Computed values

Q: What does MS1 give for ZrTaPt in No. 129?
A: The volume is 18.7 Å³ per atom.

Task: estimate the TM result for BaGeP2S8 in No. 12.
Answer: volume 22.8 Å³ per atom